Crystal & Space group & System & Theory & Remark & Result \\
\hline
cubic Laves phase YIr2 & - & geometry optimized at the r²SCAN level & r2SCAN + SOC + Boltzmann transport with a constant mean free path & the same calculation in r2SCAN missed its lab check; the mean Hall coefficient's sign depends on the scattering that is assumed & effective carrier density derived from the magnitude of the averaged Hall coefficient at 295 K 32.5 ×10²² cm⁻³; Hall mobility at 295 K normalized to a 1 nm mean free path 0.0653 cm²/Vs \\
the gas-phase dissociative ionization e⁻ + LuS → Lu + S⁺ + 2 e⁻ & - & - & B2GP-PLYP-D3(BJ)//ωB97X-D3(BJ) & not checked against measurements; includes a large, rough spin-orbit shift; an atom's spin-orbit lowering may be too small & thermodynamic threshold energy at 0 K 15.51 eV \\
bare Cu(111) & - & Cl atom (bonded to As, and to Cu of the surface) of intact adsorbed AsCl3, coverage 1.14 per nm² & PBEsol ΔSCF on r2SCAN+rVV10 geometries & its lab check passed, but had no case like this; at best metastable, as a reacted form is lower & Cl 2p3/2 core-level binding energy relative to EF (calibrated against one experimental peak) 198.39 eV \\
amorphous SiO2 surface bearing 4.1 OH groups per nm² & - & reaction O-[C3H9Si]* + HfCp2Me2 → O-Hf(C5H5)2Me* + [C3H9Si]Me (HfCp2Me2 = bis(cyclopentadienyl)dimethylhafnium) at a full inhibitor layer of (dimethylamino)trimethylsilane (bound by SiMe3(NMe2) + H* → SiC3H9* + C2H7N; 2.8 per nm²), 10 Pa gas pressure, 1.45 nm² cell & transition-state theory on rev-vdW-DF2//r2SCAN+rVV10 & not checked against measurements; a higher saddle may lie on the way; from a constrained structure, not a true saddle; one patch of a glass that a learned potential made; the slab has a lower form; with estimated vibrations & log10 of the net turnover frequency in s⁻¹ at 150 °C, neglecting competing reactions -32.4; log10 of the net turnover frequency in s⁻¹ at 250 °C, neglecting competing reactions -26.6; log10 of the net turnover frequency in s⁻¹ at 350 °C, neglecting competing reactions -22.6 \\
low-density amorphous structure of InGaZnO4 at 4.75 grams per cubic centimetre & - & metal atom (of those within 4 Å) whose 1s level changes most at an O vacancy (charge +2) & r2SCAN ΔSCF & not checked against measurements; a learned potential made the glass; without the cell's charged background, about 0.2 eV higher per unit of positive charge; some sites aren't minima in HSE06; some sites include a lasting rearrangement of the glass & In 3d XPS binding-energy shift from the element's average in the defect-free film (mean over 12 In-occupied sites) 0.66 eV; minimum In 3d core-level shift (CLS) across 12 In sites, referenced to the mean In binding energy in the defect-free film 0.04 eV; XPS binding-energy shift of In 3d from the indium average in the defect-free film (highest value among 12 sites where the probed atom is In) 1.08 eV; In 3d BE shift vs. the defect-free film's In mean (average of the 9 sites with 4 O as bonded neighbors) 0.64 eV; In 3d BE shift vs. the defect-free film's In mean (average of the 3 sites with 5 O as bonded neighbors) 0.70 eV \\
the gas-phase reaction SiH2(NEt2)2 → SiH2(NEt2) + NEt2 & - & - & ωB97M-V//PBE0-D3(BJ) & not checked against measurements & bond-breaking enthalpy at 298 K 388.8 kJ mol⁻¹; Gibbs free energy of reaction at 298 K and 1 bar 328 kJ mol⁻¹; Gibbs free energy of reaction at 500 K and 1 bar 284 kJ mol⁻¹; Gibbs free energy of reaction at 700 K and 1 bar 240 kJ mol⁻¹ \\
a 4-atom Bi cluster on Si(100)-(2×1), with one H on each dimer atom & - & lowest form found, unreacted with the surface & r2SCAN+rVV10 & this method missed its lab check; rests on an intact structure that is metastable against reacting with the surface & cluster binding energy per atom vs. separated adatoms on the surface (positive = bound) 1.82 eV; binding energy of one atom to the rest of the adsorbed cluster, relative to an isolated adatom (positive if bound) 3.16 eV \\
Hf0.5Zr0.5O2:Sc (18.8 cat%) in the monoclinic P21/c phase with compensating V_O on 4.69% of sites & - & fully relaxed, single Hf13Zr13Sc6O61 SQS & r2SCAN+rVV10 & - & β 99.0 deg; unit-cell volume per cation site 34.45 Å³ \\
a-InGaZnO (In:Ga:Zn = 1:1:4) & - & In atom (neighbours O at 2.08, 2.09, 2.13, 2.15 and 2.15 Å; nearest metal Zn at 2.88 Å; 4.83 Å from the defect) at an O vacancy (charge +1; the missing O was bonded to 1 In and 2 Zn; nearest metals Zn at 1.6 Å, Zn at 1.7 Å, Zn at 2.7 Å, In at 3.0 Å and In at 3.1 Å) & HSE06 on r2SCAN geometries & not checked against measurements; a learned potential made the glass; it may ionize in a larger cell; this method's Ga and In couplings were 30 to 70% too small in two measured radicals; the isotropic part lacks core polarization; this form is never the stable one in HSE06 & isotropic ¹¹⁵In HFCC 49.6 MHz; smallest-magnitude principal value of the ¹¹⁵In hyperfine tensor 48.7 MHz; principal ¹¹⁵In hyperfine coupling constant of intermediate magnitude 49.0 MHz; largest-magnitude principal value of the ¹¹⁵In hyperfine tensor 51.2 MHz \\
wurtzite GaN alloyed with Sc at 50% of the cation sites & - & (0001) layer under equibiaxial strain of +2%, one Ga24Sc24N48 special quasi-random cell, domain-wall-free polarity inversion through the h-BN-like layered structure & DFT (PBEsol) & not checked against measurements & energy barrier to polarisation reversal, ΔEb 77.1 meV per formula unit; reaction energy of polarization switching, E_final − E_initial, without dopant rearrangement 1.9 meV per formula unit \\
wurtzite AlN & P63mc & vacancy on Al's site, charge -3, no free-carrier scattering, 1e20 defects/cm³, averaged over directions & PBEsol (partly with r2SCAN force constants) + T-matrix and Boltzmann transport & the same calculation in r2SCAN missed its lab check on dopants that give free carriers; the defect's scattering is probably a little low; a lower structure may have been missed; this charge state may not be the stable one; rough, as a distortion around the defect is nearly unstable & κph at T = 200 K 168 W/(m·K); κph at T = 400 K 96.9 W/(m·K); κph at T = 600 K 70.7 W/(m·K) \\
atomic Na incorporated interstitially in silicon-rich a-SiN:H ([H] = 13 at.%) & - & charge: +1, configurational average over supercells & DFT (r2SCAN) & the glass is a bond-switching model & total magnetic moment at the transition state of migration 0 μB; closest-atom distance from Na in the transition-state configuration for migration 1.97 Å; E_strain of the glass (transition state of migration) 0.98 eV \\
electron-induced heterolytic cleavage ClCO → CCl⁺ + O⁻ in the gas phase & - & - & r2SCAN-D4//ωB97X-D3(BJ) & not checked against measurements & thermodynamic threshold energy at 0 K 15.01 eV \\
amorphous Ga2O3 & - & O atom (bonded to 3 Ga at 1.84 to 2.00 Å), quenched, defect-free, sample ID 4 & HSE06 on r2SCAN geometries & such values missed their lab check; a learned potential made the glass & nuclear quadrupole coupling constant C_Q of ¹⁷O 5.65 MHz \\
a-InGaZnO (In:Ga:Zn = 10:1:1) & - & O atom (bonded to 3 In and 1 Zn; to 3 In without the defect; 2.09 Å from the defect) at an O vacancy holding two H (charge 0; as two H on metals; the missing O was bonded to 3 In and 1 Zn; nearest metals In at 2.1 Å, In at 2.2 Å, Zn at 2.3 Å, In at 3.1 Å and In at 3.2 Å) & LAK on r2SCAN geometries & such values missed their lab check; a learned potential made the glass & nuclear quadrupole coupling constant C_Q of ¹⁷O 1.98 MHz \\
the gas-phase reaction Ru(C2H5)Cp(CO) + B(OH)(OSiH3)2 → RuH(OB(OSiH3)2)(C2H5)Cp(CO) & - & second reactant: a molecular model of boron's hydroxyl; surface modeled: silica & transition-state theory with Eckart tunneling on PW6B95-D3(BJ)//ωB97X-D3(BJ) & not checked against measurements & log10(k∞/cm³ molecule⁻¹ s⁻¹) at 100 °C -28.1; log10(k∞/cm³ molecule⁻¹ s⁻¹) at 200 °C -25.6; log10(k∞/cm³ molecule⁻¹ s⁻¹) at 300 °C -24.0; log10(k∞/cm³ molecule⁻¹ s⁻¹) at 400 °C -22.8 \\
Rh(acac)(CO)2 adsorbed on Rh(111) precovered with 10.2 Si per nm² & - & 1.57 nm² cell, acac: acetylacetonate & RPBE//rev-vdW-DF2 & the same calculation in rev-vdW-DF2 missed its lab check on clean surfaces; it binds differently on the clean surface & ΔΔE_ads vs. clean surface (positive = weaker binding) -0.91 eV \\
sinoite (Si2ON2) & - & Cu_i center & DD-RSH-CAM & - & r_min(Cu–O), charge state q = +3 2.01 Å; r_min(Cu–N), charge state q = +2 2.14 Å; r_min(Cu–N), charge state q = +1 2.31 Å; r_min(Cu–O), charge state q = -1 2.16 Å \\
gaseous Fe(CO)3(CNMe) & - & name: tricarbonyl(methyl isocyanide)iron & ωB97M-V//ωB97X-D3(BJ) & not checked against measurements; a ground state's spin is unsure & vertical ionization potential 6.83 eV; adiabatic ionisation potential (AIP) 6.15 eV; adiabatic electron affinity Eea 1.32 eV \\
gas-phase reaction ZnMeEt → ZnMe + Et & - & - & PBE0-D3(BJ) & - & reactant Zn-C distance to the leaving group 1.939 Å; overall Wiberg-Mayer bond order between the leaving ligand and the rest of the complex 0.55; relaxed force constant of the dissociating bond 219 N/m; q_Bader(LG), reactant (LG = leaving group) -0.40 e; bond snapping energy (electronic, unrelaxed fragments) 322 kJ mol⁻¹ \\
wurtzite BeO & #186 & C_Be center, q = -4, C relaxed off-site to a vacancy–interstitial-like geometry, no electron–phonon scattering, isotropic average & PBEsol (partly with r2SCAN force constants) + T-matrix and Boltzmann transport & the same calculation in r2SCAN missed its lab check on dopants that give free carriers; the defect's scattering is probably a little low & 300 K lattice thermal conductivity at a defect density of 1E17 cm-3 369 W/(m·K); kL (300 K, defect conc. 1e18 cm⁻³) 356 W/(m·K); κph (T = 300 K, n_def = 1 × 10¹⁹ cm⁻³) 266 W/(m·K); κ_latt(300 K) at a defect concentration of 1×10²⁰ cm⁻³ 95.7 W/(m·K); κL at 300 K with 1 × 10²¹ defects/cm³ 25.2 W/(m·K) \\
aqueous conversion of [TiOF4]²⁻ (square pyramidal, singlet) to [TiF4(OH)2]²⁻ (octahedral, singlet) & - & balancing H2O in the liquid state & ωB97M-V/SMD//B3LYP-D4 with 12 explicit outer waters and a learned potential's vibrations & not checked against measurements; unsure by about 10 kJ/mol & standard Gibbs free energy change at 25 °C 19.0 kJ mol⁻¹ \\
monoclinic HfO2 & #14 & N_i center, lowest-energy configuration for each charge state & DD-r2SCAN & not checked against measurements & defect relaxation volume in charge state +1 at EF = E_VBM 1.9 Å³; relaxation volume in charge state +1 with the Fermi level at the conduction band minimum 3.1 Å³; dE_f/dε_∥ ((001) biaxial strain, tension positive, charge state +1, EF = E_VBM) -89 meV/%; strain coefficient of the formation energy for uniaxial stress along [100], tension positive, charge state q = +1, EF = VBM 7 meV/% \\
Al-for-Ti substitution in a metal-insulator-metal structure (TiN(111) electrodes, orthorhombic Hf0.5Zr0.5O2, 5.6 excess O per nm²) & - & interface 1, electrode-side interfacial plane, coordination 3 N + 3 O, 6.3×10^13 cm^-2 & LAK & one site in one model & Bader charge of the Al atom 2.56 e \\
gas-phase dissociation SnMe3(NSi2H6)⁻ → SnMe2(NSi2H6) + CH3⁻ & - & - & ωB97M-V//ωB97X-D3(BJ) & not checked against measurements; the ion is at best metastable & energy of dissociation at 0 K 2.90 eV \\
a-Si3N4 with 4.3 NH2/nm² and 4.3 NH/nm² & - & reaction [C2H3O2]* + MoF6 → F* + [C2H3O2]MoF5 at a full inhibitor layer of acetic acid (bound by AcOH + NH2* → C2H3O2* + NH3; 4.3 per nm²), less one molecule per cell,, 10 Pa gas pressure, 1.16 nm² cell & transition-state theory on HSE06-D3(BJ)//r2SCAN+rVV10 & not checked against measurements; a higher saddle may lie on the way; an unconfirmed saddle; its edge-sharing tetrahedra may be unusually reactive; its electronic state is in doubt; one patch of a glass that a learned potential made; the by-product is still bonded; the slab has a lower form; with estimated vibrations & log10 of the net turnover frequency in s⁻¹ at 250 °C, neglecting competing reactions -8.7; log10 of the net turnover frequency in s⁻¹ at 400 °C, neglecting competing reactions -6.8; log10 of the net turnover frequency in s⁻¹ at 550 °C, neglecting competing reactions -5.5 \\
SiH3Cl/TiSi(210) adsorption system (Si-terminated surface, crystal axes chosen so that b < c < a) & - & - & r2SCAN+rVV10//rev-vdW-DF2 & the same calculation in rev-vdW-DF2 missed its lab check & ΔE_ads (negative for stable adsorption) -1.47 eV; formation energy referenced to gas-phase SiH4, HCl and H2 -2.26 eV \\
MoSi2 & - & [1-11]-oriented step edge on the (110) face, C11b structure, unreconstructed, one layer high, from the vicinal (3 2 -1) surface with terraces 9.8 Å wide, lowest-energy edge termination in PBEsol at midway chemical potentials, whose least coordinated atom is Si with 5 neighbours, stoichiometric, for the Mo atom with 8 neighbours within 3.13 Å & DFT (PBEsol) & - & atomic shift from the bulk-truncated position perpendicular to the vicinal plane (positive toward the vacuum) -0.11 Å; average relative bond-length change Δd/d_bulk -1.3 %; centre of the occupied d band (εd − EF) -2.41 eV \\
the gas-phase reaction Ba(OMe)2 → Ba(OMe) + OMe & - & - & a collision-limit estimate on PBE0-D3(BJ) & not checked against measurements & log10 of an upper bound on the high-pressure rate constant in s⁻¹ at 200 °C -24.1; log10 of an upper bound on the high-pressure rate constant in s⁻¹ at 300 °C -17.0; log10 of an upper bound on the high-pressure rate constant in s⁻¹ at 400 °C -12.1 \\
TiTaN2 & #141 & Al_Ta center, ordered alloy & RPBE on r2SCAN geometries & not checked against measurements & defect formation energy of dissolved Al, chemical potentials fixed by bulk Al and bulk Ta -0.03 eV \\
free pair of neutral boron and tantalum atoms & - & lowest state found, a positive value means Ta is the positive end of the dipole & scalar-relativistic r2SCAN & - & electric dipole moment at an internuclear distance of 0.45 Å 1.10 D; electric dipole moment at an internuclear distance of 0.5 Å 1.24 D; electric dipole moment at an internuclear distance of 0.6 Å 1.80 D; electric dipole moment at an internuclear distance of 0.7 Å 2.41 D; electric dipole moment at an internuclear distance of 0.8 Å 2.98 D; electric dipole moment at an internuclear distance of 0.9 Å 0.02 D \\
bare W(110) surface & - & MoCl5 adsorbed on a full inhibitor layer of N,N-dimethylaniline (bound by PhNMe2 → C8H10N* + ½ H2; 2.0 per nm²), less one molecule per cell,, cell footprint 1.48 nm² & rev-vdW-DF2//r2SCAN+rVV10 & not checked against measurements & molecular E_ads, negative for exothermic adsorption -6.26 eV \\